| Crystal | Case | Theory | Remark | Result |
|---|---|---|---|---|
| β-Si3N4(0001) with 6.0 NH2 and 6.0 NH per nm² | N atom (in a molecule with no bond to the surface; bonded to 2 N; accepting an H bond from N) of intact adsorbed benzotriazole, coverage 0.67 per nm² | r2SCAN+rVV10 | - | minimum N–N bond length 1.30 Å; largest bonded N–N distance 1.35 Å; length of the hydrogen bond accepted from nitrogen, measured between H and the acceptor 2.23 Å; Δz above the uppermost heavy atom of the adsorbate-free surface 2.4 Å |
| (101) surface of α-cristobalite SiO2 bearing 2.4 trimethylsiloxy and 2.4 OH groups per square nanometer | N atom (in a molecule with no bond to the surface; bonded to 2 N; accepting an H bond from O) of intact adsorbed benzotriazole, coverage 0.61 × 10¹⁴ cm⁻² | r2SCAN+rVV10 | one of several forms of this termination | minimum N–N bond length 1.29 Å; largest bonded N–N distance 1.35 Å; length of the hydrogen bond accepted from oxygen, measured between H and the acceptor 1.75 Å; Δz above the uppermost heavy atom of the adsorbate-free surface -1.2 Å |